Simulation summary

gas-phase reaction of Ca(OH) with a free electron to produce Ca and the OH⁻ anion | CCSD(T)//ωB97X-D3(BJ) (remark: not checked against measurements) | thermochemical threshold energy at 0 K 2.28 eV